transition-state theory on HSE06-D3(BJ)//r2SCAN+rVV10 run on amorphous SiO2 with 4.1 OH per nm², reaction [C4H9O3P]H* + MoO2Cl2 → [C4H9O3P]MoO2Cl* + HCl at a full inhibitor layer of butylphosphonic acid (bound by BuPO3H2 + OH* → PC4H10O3* + H2O; 3.4 per nm²), 1.45 nm² cell, gas at 10 Pa (remark: not checked against measurements; a chelated product may be lower; one patch of a glass that a learned potential made; the slab has a lower form; with estimated vibrations) finished: decadic logarithm of the reverse reaction rate constant, k in s⁻¹, at 400 °C = 12.1
LDA run on rs-Al0.67Sc0.33N doped with 6.25 cat.% Zn and compensated by V_N on 2.08% of the N sites, fully relaxed, single Al29Sc16Zn3N47 SQS (remark: the same calculation in r2SCAN+rVV10 missed its lab check) finished: E − Ewz = 8.8 meV per formula unit
transition-state theory on r2SCAN+rVV10 run on bare W(110), reaction [C5H4N]* + Hf(OtBu)4 → OtBu* + [C5H4N]Hf(OtBu)3* (Hf(OtBu)4 = tetrakis(tert-butoxo)hafnium) at a full inhibitor layer of pyridine (bound by pyridine → C5H4N* + ½ H2; 4.7 per nm²), 1.48 nm² cell, gas at 10 Pa (remark: not checked against measurements; from a constrained structure, not a true saddle; the final products' energy is unknown; with estimated vibrations) finished: log10(r_net / s⁻¹) per site at 150 °C, competing reactions neglected = -92.7, log10(r_net / s⁻¹) per site at 250 °C, competing reactions neglected = -76.4, log10(r_net / s⁻¹) per site at 350 °C, competing reactions neglected = -65.3
HISS run on oxygen vacancy near the Al2O3/Al0.25Ga0.75N(0001) interface, Al2O3/Al0.25Ga0.75N interface #2 (N-polar, (000-1)), 1.1 Å on the amorphous Al2O3 side, bonded to 3 Al (remark: one site in one model; the glass itself may hold the carrier; the defect moves or rebonds away from this site; the same calculation in HSE06 missed its lab check) finished: thermodynamic charge transition level ε(0/-1) referenced to the Al0.25Ga0.75N valence band maximum = 4.50 eV
PBE0-D3(BJ)//ωB97X-D3(BJ) run on the gas-phase ion-pair formation e⁻ + Ru(tBu-dad) → Ru⁺ + tBu-dad⁻ + e⁻, tBu-dad: 1,4-di-tert-butyl-1,4-diazabutadiene (remark: not checked against measurements; a ground state's spin is unsure; an atom's spin-orbit lowering may be too small) finished: minimum energy thermochemically required for the reaction at 0 K = 9.41 eV
RPBE on r2SCAN geometries run on Re at an Ti site in a-Ti42C17N41, averaged over sites (remark: not checked against measurements; a learned potential made the glass; sites were chosen for an easy hop of the host's atom) finished: vacancy binding energy, Eb, with a neighbouring Ti vacancy (positive if attractive) = 0.15 eV, Em (hop into adjacent Ti vacancy) = 1.97 eV, ΔEa vs Ti self-diffusion, vacancy hop (barrier difference − binding) = 0.48 eV
r2SCAN run on amorphous In-Ga-Zn oxide (In:Ga:Zn = 5:1:6), In atom (bonded to 6 O; 2.71 Å from the defect) at interstitial H (charge +1; as a hydroxyl; nearest metals Zn at 2.3 Å, Zn at 2.5 Å, In at 2.5 Å, In at 2.7 Å and In at 2.9 Å) (remark: such values missed their lab check, which had only other elements; a learned potential made the glass) finished: ¹¹⁵In NMR quadrupolar coupling parameter C_Q = 159 MHz, EFG asymmetry parameter η = 0.63
PBEsol run on O diffusion along the coincidence interface of Mo(110) with Ti-terminated TiN(111), 14:13 heterointerface supercell, azimuthal angle 0.8°, misfit strain of 0.2% and -2.7% accommodated in TiN (remark: the same calculation in r2SCAN missed its lab check; an idealized interface) finished: E_seg relative to the most stable bulk Mo site (negative = bound) = -3.21 eV
r2SCAN+rVV10 run on (OH + H)/Si(100)-(2×1) with one pair on every dimer and all pairs oriented alike along the row, gain peak (mostly the O-H stretch of OH bonded to Si) in the infrared difference spectrum (after less before, reacting groups only, field normal to the surface, 20 cm-1 line width) of the step O-H* + HfCl4 → O-HfCl3* + HCl, slab model with a cell area of 1.2 nm² (remark: not checked against measurements; this method's intensities are noisy on Si and Ge, and weak ones by twofold or more; the product may have lower forms) finished: integrated absorption intensity A gained per cell, as for one IR line of equal height = 1.1 km/mol
scalar-relativistic LDA run on isolated system of one neutral phosphorus atom and one neutral cobalt atom, lowest electronic state found, relative to the separated-atom limit (remark: not checked against measurements) finished: interaction energy ΔE_int at 0.2 Å = 7721.2 eV, interaction energy ΔE_int at 0.25 Å = 4888.3 eV, interaction energy ΔE_int at 0.3 Å = 3188.8 eV, interaction energy ΔE_int at 0.35 Å = 2161.4 eV, interaction energy ΔE_int at 0.4 Å = 1504.3 eV, interaction energy ΔE_int at 0.45 Å = 1075.3 eV
PBEsol run on fluorite-type cobalt disilicide in No. 225, vacancy-niobium pair (V(Co)–Nb(Co)), in the lowest-lying minimum on its diffusion path (remark: a rival form or path lies close; not checked against measurements) finished: lowest principal value of the force dipole tensor (positive when it dilates the crystal) = 7.0 eV, intermediate eigenvalue of the elastic dipole tensor (positive for lattice expansion) = 12.3 eV, highest principal component of the elastic dipole tensor, P_max (positive for expansion of the host) = 12.5 eV
scalar-relativistic r2SCAN run on isolated system of one neutral antimony atom and one neutral barium atom, lowest-energy spin-unrestricted solution found finished: ⟨S²⟩ at 0.8 Å = 8.75, ⟨S²⟩ at 0.9 Å = 2.09, ⟨S²⟩ at 1 Å = 0.75, ⟨S²⟩ at 1.1 Å = 0.75, ⟨S²⟩ at 1.2 Å = 0.75, ⟨S²⟩ at 1.3 Å = 0.75
rev-vdW-DF2 on r2SCAN+rVV10 geometries run on Sc2O3 with an amorphous structure, one H2O molecule, lowest-energy interstitial site of one cell, centre 1.94 Å from the nearest pristine host atom, shortest contact with the host H···O 1.26 Å (remark: not checked against measurements; a learned potential made the glass; bonds of the glass change; for the intact gas, which may also react with the glass) finished: ΔE_sol (free gas → dissolved state, negative if exothermic) = 0.68 eV
DD-PBE0 on HSE06 geometries run on monoclinic hafnium oxide in No. 14, vacancy-titanium pair (V(O)–Ti(Hf)), charge -2, spin 1, on the O site with 4 Hf at a mean 2.20 Å, about C1 symmetry, nucleus: Ti with 6 O at 2.13 to 2.29 Å, part of the defect and with the most spin (remark: not checked against measurements; the sign means little, as η is near 1) finished: ⁴⁷Ti quadrupolar coupling constant = 19.7 MHz
ωB97M-V//ωB97X-D3(BJ) run on the gas-phase dissociative ionization e⁻ + AsF3 → AsF2 + F⁺ + 2 e⁻ (remark: not checked against measurements) finished: minimum energy thermochemically required for the reaction at 0 K = 22.39 eV
HSE06 on r2SCAN geometries run on amorphous phase of In-Ga-Zn-O with 2:1:1 cation stoichiometry, In atom (bonded to 5 O at 2.01 to 2.27 Å), defect-free, melt-quenched sample 5 (remark: such values missed their lab check, which had only other elements; a learned potential made the glass) finished: ¹¹⁵In NMR quadrupolar coupling parameter C_Q = -325 MHz
RPBE//rev-vdW-DF2 run on reaction Mo(N(CH3)2)4* → Mo(N(CH3)2)3* + N(CH3)2* on Si-terminated tetragonal MoSi2(112) (remark: the path may rise further; the barrier may be too low, as DFT didn't follow the whole path; only an estimate, as no saddle converged; the reactant is unbound in this method, so this means little) finished: activation energy from the adsorbed reactant = 0.70 eV
DD-PBE0 on HSE06 geometries run on monoclinic IGZO (InGaZnO4) in No. 10, nitrogen-for-oxygen substitution (N(O)), Ga and Zn ordered in rows, charge 0, spin 1/2, on the O site with 2 Ga and 2 Zn at a mean 2.03 Å, about Cs symmetry, nucleus: Zn with 4 O at 1.95 to 1.99 Å, 2.5 Å from the atom with the most spin (remark: the isotropic part lacks core polarization) finished: isotropic hyperfine coupling constant of ⁶⁷Zn = -16.5 MHz, b(⁶⁷Zn) (hyperfine convention A∥ = a + 2b) = 2.49 MHz
TASK run on an O vacancy with added N near the interface of amorphous SiO2 on amorphous InGaZnO4, 0.7 Å into the amorphous InGaZnO4 from interface 2 (remark: one site in one model; one charge is only metastable; the glass itself may hold the carrier; includes a wider rearrangement of the stack; its depth differs with its charge; the same calculation in HSE06 missed its lab check) finished: (+3/+2) charge transition level above the a-InGaZnO4 VBM = -0.33 eV
HSE06+rVV10 on r2SCAN+rVV10 geometries run on Mo single atom on pristine 1H-phase MoSe2 monolayer, free-standing (remark: the same calculation in r2SCAN+rVV10 missed its lab check) finished: transition-state energy for penetration relative to the free atom = -0.14 eV
LAK on r2SCAN geometries run on amorphous phase of In-Ga-Zn-O with 2:2:1 cation stoichiometry, In atom (bonded to 6 O at 2.12 to 2.48 Å), defect-free, melt-quenched sample 5 (remark: such values missed their lab check, which had only other elements; a learned potential made the glass) finished: ¹¹⁵In NMR quadrupolar coupling parameter C_Q = -189 MHz
rev-vdW-DF2 on r2SCAN+rVV10 geometries run on Cd single atom on pristine 1H-phase WS2 monolayer, free-standing (remark: the same calculation in r2SCAN+rVV10 missed its lab check) finished: −ΔE_ads at the most stable site, relative to the free atom = 0.16 eV, transition-state energy for penetration relative to the free atom = 8.78 eV
optB88-vdW//rev-vdW-DF2 run on surface decomposition of Nb(CH3)2Cl* to Nb(CH3)2* + Cl* on the Si termination of NbSi2(10-12) (remark: the same calculation in rev-vdW-DF2 missed its lab check; the surface itself rearranges) finished: activation energy from the adsorbed reactant = 0.70 eV
harmonic transition-state theory on optB88-vdW//rev-vdW-DF2 run on the reaction acac* + NH3* → Hacac* + NH2* on Mo(110), Hacac: acetylacetone (enol), acac: acetylacetonate (remark: the same calculation in rev-vdW-DF2 missed its lab check on barriers; the barrier may be too low, as DFT didn't follow the whole path) finished: log10 of the forward rate constant in s⁻¹ at 200 °C, per site at unit coverages = 0.8, log10 of the forward rate constant in s⁻¹ at 300 °C, per site at unit coverages = 2.7, log10 of the forward rate constant in s⁻¹ at 400 °C, per site at unit coverages = 4.0, common logarithm of the rate constant of the back reaction in s⁻¹ per site, at 300 °C and unit coverages = 8.6
ωB97X-D3(BJ) run on gaseous SiH3(SMe)⁺, doublet, cation of: (methanethiolato)silane finished: Si Hirshfeld charge = 0.44 e, Hirshfeld charge on each terminal H atom bonded to the central Si = -0.01 e, Hirshfeld charge on the methanethiolato ligand = 0.60 e, integrated spin density on the Si atom (Hirshfeld partitioning) = 0.04, Hirshfeld spin population of each monatomic H ligand on the central Si = 0, Hirshfeld spin population on the methanethiolato ligand = 0.93
LC-ωPBE run on near-interface Ge dangling-bond defect backed by one Ge and two Si at SiO2 on relaxed Si0.5Ge0.5(001), 0.5 Å into the Si0.5Ge0.5 from interface 2, total charge 0, reaction: Ge• + H2 → Ge-H + H (remark: one path at one site in one model; the released atom ends up bonded, not free; the reactants have a lower arrangement; the same calculation in HSE06 missed its lab check) finished: energy barrier from the initial state to the transition state = 0.57 eV, reaction energy = -0.91 eV
PBEsol ΔSCF on r2SCAN+rVV10 geometries run on clean NiAl(110) surface, surface Ni atom (bonded to 6 Al and 4 Ni, and to Al of the adsorbate; 0.2 Å below the adsorbate-free surface's top heavy atom) beside intact adsorbed AlMe2(OiPr), surface coverage 1.08 nm⁻² (remark: its lab check passed, but had no case like this) finished: Ni 2p3/2 core-level binding energy relative to EF (calibrated against one experimental peak) = 852.86 eV, Ni 2p3/2 relative binding energy (substrate line set to zero) = -0.01 eV
RPBE//rev-vdW-DF2 run on adsorbed SiH(CH3)3 on Ni(111) (remark: the same calculation in rev-vdW-DF2 missed its lab check) finished: adsorbate binding energy (negative = attractive) = 0.27 eV, formation energy referenced to gas-phase CH4, SiH4 and H2 = 1.25 eV
r2SCAN+rVV10 run on TiCl4 adsorbed on GaN(0001), with H on three in four of the top Ga atoms, adsorbed without dissociation, 0.95/nm² (remark: the slab has an unscreened polarization field; a bond of the surface opens) finished: surface deformation energy = 0.85 eV, adsorbate deformation energy = 1.15 eV, adsorbate-surface interaction energy E_int at the adsorbed geometry = -3.90 eV, dispersion component of the adsorption energy from the nonlocal correlation functional = -0.53 eV, ΔZPE_ads = 0.02 eV, maximum harmonic frequency of the adsorbate = 470 cm^-1
HSE06-D3(BJ) on r2SCAN+rVV10 geometries run on one H atom on defective freestanding ML 1H-WS2 (single S vacancy in the top plane) (remark: barely checked against measurements) finished: energy required to remove the atom from its most stable site to the free-atom state = 2.57 eV, energy relative to ½ H2 (at its deepest site) = -0.31 eV
HSE06 ΔSCF on r2SCAN geometries run on 4H-silicon carbide in No. 186, carbon-carbon pair (C(i)–C(i)), 4H polytype, charge 0, on the C site with 4 Si at 1.88 to 1.90 Å, atom: C with 2 C at 1.35 to 1.45 Å and 2 Si at 1.75 to 2.16 Å, part of the defect (remark: such values missed their lab check) finished: C 1s core-level binding energy shift relative to the average over C sites in the perfect crystal = 0.24 eV
r2SCAN ΔSCF on HSE06 geometries run on Al2O3 on Si(001) with an interfacial SiO2 layer, Si atom (bonded to 1 H at 1.48 Å and 3 Si at 2.35 to 2.38 Å; 0.6 Å into the Si from the Si/SiO2 interface at the channel's lower face) in a stack (remark: atoms' shifts narrowly missed their lab check; one small model of the interface; the frozen core made Si's shifts 12% too large in test molecules) finished: Si 2p XPS peak shift towards higher binding energy from the average position inside the elemental silicon = -0.03 eV